compound  space group  system  theory  density of states within about 0.4 eV of the Fermi level [states/eV per atom]
orthorhombic PdLa₃  Cmcm  neutral V_La (15-fold site), 24 atoms per supercell  optB88-vdW  1.287
D019 WIr3  P63/mmc  Ti substituting for Ir, 1 in 18  r²SCAN+D3(BJ)-ATM  0.608
rhombohedral ordered Mg₀.₅Zn₀.₅TiPd₂  R3̄m  neutral V_Pd (14-fold site), 32 atoms per supercell  hybrid DFT (HSE06)  0.579
hexagonal Zn₂Ir₃La  P6/mmm  neutral Bᵢ, 36 atoms per supercell  vdW-DF-C09  0.696
Ti7VCN7  R3m  As substituting for N (site 5 of 7), 4.76% As  HISS  0.313
tetragonal NiHfY  P4/nmm  -  hybrid DFT (HSE06)  0.733
monoclinic Al₁₀Cu₂Pt₃  C2/m  neutral Alᵢ, 45 atoms per supercell  hybrid DFT (HSE06)  0.286
2H-tantalum diselenide  P6₃/mmc  -  HSE06+D3(BJ)  0.538